First-principles data

MgY2Rh in P4/mmm was studied in HISS (remark: doubtful), where its average Fermi velocity equals 3.531 10⁵ m/s. B2 MnPd (+2% biaxial (110) strain at constant perpendicular cell length) was studied in r²SCAN+rVV10 (remark: not the ground state; doubtful), where its average Fermi velocity equals 5.395 10⁵ m/s. Within mBEEF, Ag2SbTe in P-6m2 (remark: doubtful) is found to have an average Fermi velocity of 8.209 10⁵ m/s. Au3Rh in Pm-3m was studied in DFT (r2SCAN), where its average Fermi velocity equals 3.948 10⁵ m/s. Within hybrid DFT (HSE06), La2ScCu in P4mm is found to have an average Fermi velocity of 3.398 10⁵ m/s. Within r²SCAN+SOC, LuCoC2 in Amm2 (under +1.5% shear between [001] and [010]) (remark: doubtful) is found to have an average Fermi velocity of 2.520 10⁵ m/s. TiNbRu2 in Fm-3m was studied in optB88-vdW, where its average Fermi velocity equals 3.231 10⁵ m/s. InGa in P4/mmm was studied in WC (remark: doubtful), where its average Fermi velocity equals 14.58 10⁵ m/s.